Simulation summary

compound  space group  case  theory  result
orthorhombic Na₂CuP  #63  uniaxial [100] strain of -1.2%  GGA-PBEsol  longest distance from Na to its first shell of neighbours 3.258 Å; mean transverse strain 0.097 %
Ga4PAs3  Amm2  -3% biaxial strain in the (001) plane  r²SCAN  lattice constant a 3.851 Å; lattice constant b 7.700 Å; lattice constant c 11.50 Å; density 5.207 g/cm³; mean distance to the nearest neighbour 2.382 Å; shortest distance from P to its first shell of neighbours 2.357 Å